## amorphous HfO2 surface with an OH density of 6.7 nm⁻², reaction O-H* + SiPh(OMe)3 → O-SiPh(OMe)2* + MeOH (SiPh(OMe)3 = trimethoxy(phenyl)silane), 1.19 nm² periodic slab, gas held at 10 Pa
transition-state theory on r²SCAN+rVV10 results
remark: this method missed its lab check on sticking probabilities; includes a surface proton's move; one patch of a glass that a learned potential made; the saddle covers only part of the step
Arrhenius parameter Ea for the rate constant from the adsorbed state at 250 °C: 0.70 eV
log10 of the attempt frequency for reaction from the adsorbed state in s⁻¹ at 250 °C: 13.1
log10[k(250 °C)/s⁻¹] for the adsorbed precursor state reacting: 6.4

## pristine Ru(0001), reaction Ru(EtCp)2 → C14H17Ru* + H* (by C-H scission; Ru(EtCp)2 = bis(ethylcyclopentadienyl)ruthenium) at a full inhibitor layer of 3-hexyne (bound by hexyne → C6H9* + ½ H2; 3.2 per nm²), less one molecule per cell,, 1.57 nm² periodic slab, gas held at 10 Pa
transition-state theory on rev-vdW-DF2//r²SCAN+rVV10 results
remark: not checked against measurements; with estimated vibrations
Arrhenius parameter Ea for the rate constant from the adsorbed state at 250 °C: 0.70 eV
log10[k(250 °C)/s⁻¹] for the adsorbed precursor state reacting: 6.1
log10 of the reverse rate constant in s⁻¹ at 250 °C: 8.0
log10 of the reactive sticking coefficient at 250 °C: -6.9

## pristine Mo(110), reaction Ru(EtCp)2 → C14H17Ru* + H* (by C-H scission; Ru(EtCp)2 = bis(ethylcyclopentadienyl)ruthenium) at a full inhibitor layer of ethanol (bound by EtOH → C2H5O* + ½ H2; 5.9 per nm²), less one molecule per cell,, 1.54 nm² periodic slab, gas held at 10 Pa
transition-state theory on r²SCAN+rVV10 results
remark: not checked against measurements; the reference layer relaxed to a lower form; with estimated vibrations
Arrhenius parameter Ea for the rate constant from the adsorbed state at 250 °C: 0.88 eV
log10 of the attempt frequency for reaction from the adsorbed state in s⁻¹ at 250 °C: 12.9
log10[k(250 °C)/s⁻¹] for the adsorbed precursor state reacting: 4.4
log10 of the reverse rate constant in s⁻¹ at 250 °C: 0.8
log10 of the reactive sticking coefficient at 250 °C: -7.9

## a-WO3 with 4.1 OH/nm² (W native oxide model), reaction O-H* + Ru(EtCp)2 → O-Ru(EtCp)* + EtCpH (Ru(EtCp)2 = bis(ethylcyclopentadienyl)ruthenium) at a full inhibitor layer of butylphosphonic acid (bound by BuPO3H2 + OH* → PC4H10O3* + H2O; 1.4 per nm²), 1.46 nm² periodic slab, gas held at 10 Pa
transition-state theory on rev-vdW-DF2//r²SCAN+rVV10 results
remark: not checked against measurements; an upper limit; from a constrained structure, not a true saddle; its electronic state is in doubt; one patch of a glass that a learned potential made; with estimated vibrations
Arrhenius parameter Ea for the rate constant from the adsorbed state at 250 °C: 1.35 eV
log10[k(250 °C)/s⁻¹] for the adsorbed precursor state reacting: 0.2

## (3 NH2 + 1 NH3) per 4 top Al atoms on AlN(0001), reaction Ru(tmm)(CO)3 → Ru(tmm)(CO)2* + CO (Ru(tmm)(CO)3 = tricarbonyl(trimethylenemethane)ruthenium), 1.00 nm² periodic slab, gas held at 10 Pa
transition-state theory on optB88-vdW//r²SCAN+rVV10 results
remark: r2SCAN+rVV10 missed its lab check on sticking probabilities; the polar slab has an unscreened field; the saddle may be that of another motion
Arrhenius parameter Ea for the rate constant from the adsorbed state at 250 °C: 1.63 eV
log10[k(250 °C)/s⁻¹] for the adsorbed precursor state reacting: -2.4
log10 of the reverse rate constant in s⁻¹ at 250 °C: 5.7
log10 of the reactive sticking coefficient at 250 °C: -14.4

## amorphous Al2O3 surface with an OH density of 7.2 nm⁻², reaction O-H* + MoCl5 → O-MoCl4* + HCl at a full inhibitor layer of 1,3-diisopropylimidazol-2-ylidene (bound by IiPr → IiPr*; 0.9 per nm²), 1.11 nm² periodic slab, gas held at 10 Pa
transition-state theory on HSE06-D3(BJ)//r²SCAN+rVV10 results
remark: not checked against measurements; one patch of a glass that a learned potential made; the slab has a lower form; with estimated vibrations
Arrhenius parameter Ea for the rate constant from the adsorbed state at 400 °C: 0.58 eV
log10[k(400 °C)/s⁻¹] for the adsorbed precursor state reacting: 8.9
log10 of the reverse rate constant in s⁻¹ at 400 °C: 4.7
log10 of the reactive sticking coefficient at 400 °C: 0.0

## bare NiAl(110), reaction Hf(NMe2)4 → C8H23HfN4* + H* (by C-H scission; Hf(NMe2)4 = tetrakis(dimethylamido)hafnium), 0.92 nm² cell, gas at 10 Pa
transition-state theory on optB88-vdW//r²SCAN+rVV10 results
remark: r2SCAN+rVV10 missed its lab check on sticking probabilities; crowded by its periodic images; with estimated vibrations
Arrhenius parameter Ea for the rate constant from the adsorbed state at 250 °C: 0.98 eV
log10[k(250 °C)/s⁻¹] for the adsorbed precursor state reacting: 3.5
log10 of the reverse rate constant in s⁻¹ at 250 °C: 7.9
log10 of the reactive sticking coefficient at 250 °C: 0.0

## amorphous Si3N4 with 4.3 NH2 and 4.3 NH per nm², reaction NH2* + PhCOOH → C7H5O2* + NH3 (PhCOOH = benzoic acid), 1.16 nm² cell, gas at 10 Pa
transition-state theory on HSE06-D3(BJ)//r²SCAN+rVV10 results
remark: r2SCAN+rVV10 missed its lab check on sticking probabilities; its edge-sharing tetrahedra may be unusually reactive; one patch of a glass that a learned potential made; the slab has a lower form
Arrhenius parameter Ea for the rate constant from the adsorbed state at 250 °C: 1.00 eV
log10[k(250 °C)/s⁻¹] for the adsorbed precursor state reacting: 3.1
log10 of the reverse rate constant in s⁻¹ at 250 °C: 4.0
log10 of the reactive sticking coefficient at 250 °C: -3.7

## TiN(100) (clean surface), reaction [C4H3S]* + Ru(tmm)(CO)3 → [C4H3S]Ru(tmm)(CO)2* + CO (Ru(tmm)(CO)3 = tricarbonyl(trimethylenemethane)ruthenium) at a full inhibitor layer of thiophene (bound by thiophene → C4H3S* + ½ H2; 3.9 per nm²), 1.78 nm² periodic slab, gas held at 10 Pa
transition-state theory on r²SCAN+rVV10 results
remark: not checked against measurements; with estimated vibrations
Arrhenius parameter Ea for the rate constant from the adsorbed state at 250 °C: 1.93 eV
log10 of the attempt frequency for reaction from the adsorbed state in s⁻¹ at 250 °C: 13.1
log10[k(250 °C)/s⁻¹] for the adsorbed precursor state reacting: -5.5
log10 of the reverse rate constant in s⁻¹ at 250 °C: 8.8
log10 of the reactive sticking coefficient at 250 °C: -16.9

## amorphous TiO2 surface with an OH density of 4.1 nm⁻², reaction O-H* + HfCl4 → O-HfCl3* + HCl at a full inhibitor layer of bis(dimethylamino)dimethylsilane (bound by SiMe2(NMe2)2 + H* → SiC4H12N* + C2H7N; 2.0 per nm²), 1.46 nm² periodic slab, gas held at 10 Pa
transition-state theory on rev-vdW-DF2//r²SCAN+rVV10 results
remark: not checked against measurements; from a constrained structure, not a true saddle; one patch of a glass that a learned potential made; the products lie above the transition state; with estimated vibrations
Arrhenius parameter Ea for the rate constant from the adsorbed state at 250 °C: 0.47 eV
log10[k(250 °C)/s⁻¹] for the adsorbed precursor state reacting: 8.6
log10 of the reactive sticking coefficient at 250 °C: -1.1

## amorphous Ta2O5 with 4.7 OH per nm², reaction OH* + EtOH → OEt* + H2O (EtOH = ethanol), 1.27 nm² cell, gas at 10 Pa
transition-state theory on r²SCAN+rVV10 results
remark: this method missed its lab check on sticking probabilities; one patch of a glass that a learned potential made; the slab has a lower form
Arrhenius parameter Ea for the rate constant from the adsorbed state at 250 °C: 0.63 eV
log10 of the attempt frequency for reaction from the adsorbed state in s⁻¹ at 250 °C: 12.5
log10[k(250 °C)/s⁻¹] for the adsorbed precursor state reacting: 6.5
log10 of the reverse rate constant in s⁻¹ at 250 °C: 8.5
log10 of the reactive sticking coefficient at 250 °C: -0.4

## amorphous SiO2 surface with an OH density of 4.1 nm⁻², reaction OH* + HCOOH → O2CH* + H2O, 1.45 nm² periodic slab, gas held at 10 Pa
transition-state theory on r²SCAN+rVV10 results
remark: this method missed its lab check on sticking probabilities; a higher saddle may lie on the way; an unconfirmed saddle; one patch of a glass that a learned potential made; other bonds change too; the slab has a lower form; with estimated vibrations
Arrhenius parameter Ea for the rate constant from the adsorbed state at 250 °C: 0.89 eV
log10 of the attempt frequency for reaction from the adsorbed state in s⁻¹ at 250 °C: 11.9
log10[k(250 °C)/s⁻¹] for the adsorbed precursor state reacting: 3.3
log10 of the reverse rate constant in s⁻¹ at 250 °C: 7.0
log10 of the reactive sticking coefficient at 250 °C: -6.2